{"formula": "5-layer stack of H-MoTe2 in AbA BcB AbA BcB AbA stacking", "case": "sites lettered from the bottom, anions in capitals", "xc": "rev-vdW-DF2 with spin-orbit coupling", "remark": "not checked against measurements", "K-point valence band edge referenced to the upper vacuum level [eV]": -4.889, "proportion of the valence-band-edge state localised in layer 1 from the bottom [%]": 1, "proportion of the valence-band-edge state localised in layer 2 from the bottom [%]": 48, "proportion of the valence-band-edge state localised in layer 3 from the bottom [%]": 2, "proportion of the valence-band-edge state localised in layer 4 from the bottom [%]": 48, "proportion of the valence-band-edge state localised in layer 5 from the bottom [%]": 1}
{"formula": "stack of 5 WS2 monolayers arranged as AbA BaB AcA CbC BcB", "case": "sites lettered from the bottom, anions in capitals", "xc": "rev-vdW-DF2 with spin-orbit coupling", "remark": "not checked against measurements", "energy of the valence band top at the Gamma point measured from the vacuum level above [eV]": -5.401, "proportion of the valence-band-edge state localised in layer 1 from the bottom [%]": 1, "proportion of the valence-band-edge state localised in layer 2 from the bottom [%]": 11, "proportion of the valence-band-edge state localised in layer 3 from the bottom [%]": 34, "proportion of the valence-band-edge state localised in layer 4 from the bottom [%]": 42, "proportion of the valence-band-edge state localised in layer 5 from the bottom [%]": 12}
{"formula": "few-layer MoS2 (5 layers, AbA CaC AcA CaC AbA stacking order)", "case": "sites lettered from the bottom, anions in capitals", "xc": "HSE06 on r²SCAN+rVV10 geometries", "remark": "not checked against measurements", "energy of the valence band top at the Gamma point measured from the vacuum level above [eV]": -5.811, "proportion of the valence-band-edge state localised in layer 1 from the bottom [%]": 7, "proportion of the valence-band-edge state localised in layer 2 from the bottom [%]": 26, "proportion of the valence-band-edge state localised in layer 3 from the bottom [%]": 34, "proportion of the valence-band-edge state localised in layer 4 from the bottom [%]": 26, "proportion of the valence-band-edge state localised in layer 5 from the bottom [%]": 7}
{"formula": "5-layer stack of BN in Ab Bc Ca Ab Ca stacking", "case": "sites lettered from the bottom, anions in capitals", "xc": "rev-vdW-DF2 with spin-orbit coupling", "remark": "not checked against measurements", "K-point valence band edge referenced to the upper vacuum level [eV]": -5.755, "proportion of the valence-band-edge state localised in layer 1 from the bottom [%]": 100, "proportion of the valence-band-edge state localised in layer 2 from the bottom [%]": 0.00, "proportion of the valence-band-edge state localised in layer 3 from the bottom [%]": 0.00, "proportion of the valence-band-edge state localised in layer 4 from the bottom [%]": 0.00, "proportion of the valence-band-edge state localised in layer 5 from the bottom [%]": 0.00}
{"formula": "an NbOI2-type monolayer of NbOI2", "case": "at -4% biaxial strain, relaxed from a polar start", "xc": "PBEsol with spin-orbit coupling", "remark": "not checked against measurements; it has no polar well", "energy of the valence band top at the Gamma point measured from the vacuum level above [eV]": -4.841, "energy of the conduction band bottom at the zone centre with the top-side vacuum level set to zero [eV]": -4.477}
{"formula": "MoSSe on WSe2 (bilayer, AbA CbC, S-Mo-Se bottom to top)", "case": "sites lettered from the bottom, anions in capitals, strained to a common lattice", "xc": "DFT-LDA", "remark": "not checked against measurements", "vacuum-aligned VBM (upper-side vacuum) [eV]": -4.784, "vacuum-aligned CBM (top-side vacuum reference) [eV]": -3.949}
{"formula": "heterobilayer with PtS2 on top of polar CuInP2S6", "case": "√3×√3 on 1×1 cells, rotated by 30°, the polar layer strained to fit, the polar layer's dipole away from PtS2, which lies on its side without the Cu", "xc": "r²SCAN+rVV10", "remark": "not checked against measurements", "valence band maximum relative to the vacuum above (at 0.53 of the way from Γ to M in the supercell's folded zone) [eV]": -6.562, "proportion of the valence-band-edge state localised in layer 1 from the bottom [%]": 12, "proportion of the valence-band-edge state localised in layer 2 from the bottom [%]": 88, "E_C(supercell Γ) − E_vac(top) [eV]": -4.628, "layer-projected weight of the conduction band minimum (CBM) on layer 1 from the bottom [%]": 99, "layer-projected weight of the conduction band minimum (CBM) on layer 2 from the bottom [%]": 1}
{"formula": "bilayer PtSe2 (antiparallel, AbC AcB stacking)", "case": "under a vertical pressure of 8 GPa, sites lettered from the bottom, anions in capitals", "xc": "optB86b-vdW", "remark": "not checked against measurements", "vacuum-aligned VBM (upper-side vacuum) [eV]": -4.897, "vacuum-aligned CBM (top-side vacuum reference) [eV]": -4.614}
{"formula": "5-layer WSe2 with AbA BcB AbA CaC AcA stacking", "case": "sites lettered from the bottom, anions in capitals", "xc": "rev-vdW-DF2", "remark": "not checked against measurements", "vacuum-aligned VBM (upper-side vacuum) [eV]": -5.023, "vacuum-aligned CBM (top-side vacuum reference) [eV]": -3.998}
{"formula": "SnS-structured SnS in the monolayer limit", "case": "at +4% strain along the armchair axis with the other axis held, relaxed from a polar start", "xc": "DFT-LDA", "remark": "not checked against measurements", "vacuum-aligned VBM (upper-side vacuum) [eV]": -4.718, "vacuum-aligned CBM (top-side vacuum reference) [eV]": -3.533}
{"formula": "Ga2Se3 analogue of monolayer α-In2Se3", "case": "at +2% biaxial strain, relaxed from a polar start, fourfold metal below and sixfold above", "xc": "r2SCAN meta-GGA", "remark": "not checked against measurements; another form is lower than the polar one", "vacuum-aligned VBM (upper-side vacuum) [eV]": -6.508, "vacuum-aligned CBM (top-side vacuum reference) [eV]": -5.233}
{"formula": "antiparallel bilayer of WSi2N4 in AbBcBbA CbBaBbC stacking", "case": "sites lettered from the bottom, anions in capitals", "xc": "HSE06 on r²SCAN+rVV10 geometries", "remark": "not checked against measurements", "energy of the valence band top at the Gamma point measured from the vacuum level above [eV]": -5.530, "proportion of the valence-band-edge state localised in layer 1 from the bottom [%]": 50, "proportion of the valence-band-edge state localised in layer 2 from the bottom [%]": 50, "E_C(K) − E_vac,top [eV]": -2.824, "layer-projected weight of the conduction band minimum (CBM) on layer 1 from the bottom [%]": 50, "layer-projected weight of the conduction band minimum (CBM) on layer 2 from the bottom [%]": 50}
{"formula": "3-layer GaSe with AbbA BccB CaaC stacking", "case": "sites lettered from the bottom, anions in capitals", "xc": "rev-vdW-DF2 with spin-orbit coupling", "remark": "not checked against measurements", "VB maximum position w.r.t. the vacuum above the slab (at 0.11 of the Γ→K segment) [eV]": -5.511, "proportion of the valence-band-edge state localised in layer 1 from the bottom [%]": 24, "proportion of the valence-band-edge state localised in layer 2 from the bottom [%]": 48, "proportion of the valence-band-edge state localised in layer 3 from the bottom [%]": 28, "energy of the conduction band bottom at the zone centre with the top-side vacuum level set to zero [eV]": -4.384, "layer-projected weight of the conduction band minimum (CBM) on layer 1 from the bottom [%]": 32}
{"formula": "WSSe/WSe2 van der Waals bilayer (AbA BcB, upper layer ordered Se-W-S from the interface)", "case": "sites lettered from the bottom, anions in capitals, strained to a common lattice", "xc": "rev-vdW-DF2 with spin-orbit coupling", "remark": "not checked against measurements", "K-point valence band edge referenced to the upper vacuum level [eV]": -5.821, "proportion of the valence-band-edge state localised in layer 1 from the bottom [%]": 1, "proportion of the valence-band-edge state localised in layer 2 from the bottom [%]": 99, "conduction-band minimum (CBM) located 0.55 of the way from Γ to K, measured from the upper-surface vacuum level [eV]": -4.683, "layer-projected weight of the conduction band minimum (CBM) on layer 1 from the bottom [%]": 75, "layer-projected weight of the conduction band minimum (CBM) on layer 2 from the bottom [%]": 25}
{"formula": "α-phase In2Se3 monolayer", "case": "at +1% biaxial strain, relaxed from a polar start, fourfold metal below and sixfold above", "xc": "r2SCAN meta-GGA", "remark": "not checked against measurements", "vacuum-aligned VBM (upper-side vacuum) [eV]": -6.762, "vacuum-aligned CBM (top-side vacuum reference) [eV]": -5.611}
{"formula": "a parallel bilayer of boron phosphide on MoS2 in AbA Bc stacking", "case": "sites lettered from the bottom, anions in capitals, strained to a common lattice", "xc": "rev-vdW-DF2 with spin-orbit coupling", "remark": "not checked against measurements", "K-point valence band edge referenced to the upper vacuum level [eV]": -5.297, "proportion of the valence-band-edge state localised in layer 1 from the bottom [%]": 3, "proportion of the valence-band-edge state localised in layer 2 from the bottom [%]": 97, "E_C(K) − E_vac,top [eV]": -4.473, "layer-projected weight of the conduction band minimum (CBM) on layer 1 from the bottom [%]": 12, "layer-projected weight of the conduction band minimum (CBM) on layer 2 from the bottom [%]": 88}
{"formula": "3-layer stack of InSe in AbbA BaaB AbbA stacking", "case": "sites lettered from the bottom, anions in capitals", "xc": "rev-vdW-DF2 with spin-orbit coupling", "remark": "not checked against measurements", "VB maximum position w.r.t. the vacuum above the slab (at 0.15 of the Γ→K segment) [eV]": -5.706, "proportion of the valence-band-edge state localised in layer 1 from the bottom [%]": 27, "proportion of the valence-band-edge state localised in layer 2 from the bottom [%]": 47, "proportion of the valence-band-edge state localised in layer 3 from the bottom [%]": 27, "energy of the conduction band bottom at the zone centre with the top-side vacuum level set to zero [eV]": -4.970, "layer-projected weight of the conduction band minimum (CBM) on layer 1 from the bottom [%]": 32}
{"formula": "single MoS2 sheet on a polar monolayer Ga2S3 substrate of the α-In2Se3 structure type", "case": "2×2 on √3×√3 cells, rotated by 30°, the polar layer strained to fit, the polar layer's dipole away from MoS2, which lies on its sixfold side", "xc": "optB86b-vdW", "remark": "not checked against measurements", "vacuum-aligned VBM (upper-side vacuum) [eV]": -6.119, "vacuum-aligned CBM (top-side vacuum reference) [eV]": -5.338}
{"formula": "stack of MoS2, MoS2 and WS2 (bottom to top) in AbA BcB CaC stacking", "case": "sites lettered from the bottom, anions in capitals, strained to a common lattice", "xc": "rev-vdW-DF2 with spin-orbit coupling", "remark": "not checked against measurements", "energy of the valence band top at the Gamma point measured from the vacuum level above [eV]": -5.568, "proportion of the valence-band-edge state localised in layer 1 from the bottom [%]": 10, "proportion of the valence-band-edge state localised in layer 2 from the bottom [%]": 51, "proportion of the valence-band-edge state localised in layer 3 from the bottom [%]": 38, "conduction-band minimum (CBM) located 0.53 of the way from Γ to K, measured from the upper-surface vacuum level [eV]": -4.553, "layer-projected weight of the conduction band minimum (CBM) on layer 1 from the bottom [%]": 50}
{"formula": "van der Waals homobilayer of PtS2 (twist angle θ = 0°, AbC BcA stacking)", "case": "sites lettered from the bottom, anions in capitals", "xc": "rev-vdW-DF2", "remark": "not checked against measurements", "vacuum-aligned VBM (upper-side vacuum) [eV]": -6.135, "vacuum-aligned CBM (top-side vacuum reference) [eV]": -4.969}
{"formula": "heterobilayer with WS2 on top of polar CuInP2S6", "case": "2×2 on 1×1 cells, the polar layer strained to fit, the polar layer's dipole away from WS2, which lies on its side without the Cu", "xc": "optB86b-vdW", "remark": "not checked against measurements", "vacuum-aligned VBM (upper-side vacuum) [eV]": -5.892, "vacuum-aligned CBM (top-side vacuum reference) [eV]": -5.230}
{"formula": "bilayer of α-In2Se3-type In2S3 (fourfold side down) in AbBcA CbBaC stacking", "case": "sites lettered from the bottom, anions in capitals", "xc": "DFT-LDA", "remark": "not checked against measurements; rough, as the gap is nearly or fully closed; a layer's own planes slip at some shifts, so it may keep its form only by symmetry", "vacuum-aligned VBM (upper-side vacuum) [eV]": -7.170, "vacuum-aligned CBM (top-side vacuum reference) [eV]": -7.210}
{"formula": "4L MoSe2 with the stacking sequence AbA/BcB/CaC/AcA", "case": "sites lettered from the bottom, anions in capitals", "xc": "rev-vdW-DF2", "remark": "not checked against measurements", "vacuum-aligned VBM (upper-side vacuum) [eV]": -5.266, "vacuum-aligned CBM (top-side vacuum reference) [eV]": -4.335}
{"formula": "Janus S–W–Te monolayer (H-WSTe) placed S face down on single-layer WSe2 with the AbA CbC stacking pattern", "case": "sites lettered from the bottom, anions in capitals, strained to a common lattice", "xc": "optB86b-vdW", "remark": "not checked against measurements", "vacuum-aligned VBM (upper-side vacuum) [eV]": -3.826, "vacuum-aligned CBM (top-side vacuum reference) [eV]": -3.214}